HSE06 on r2SCAN geometries predicts that an O atom (neighbours Zn at 1.88 Å (which has 4 O), In at 2.07 Å (4 O), In at 2.18 Å (5 O); 3.01 Å from the defect) at an O vacancy with one H 2.6 Å away (charge 0; as H on metal; the missing O was bonded to 4 In; the metals nearest to the vacant site are In at 2.1 Å, In at 2.2 Å, In at 2.6 Å, In at 2.7 Å and Ga at 3.6 Å) in low-density amorphous InGaZnO4 (5.53 g/cm³) (remark: a learned potential made the glass; this form is never the stable one in HSE06) has a local s spin magnetization inside the PAW sphere of 0.003 electrons and a p-electron spin moment of the atom within its PAW sphere of 0.053 electrons.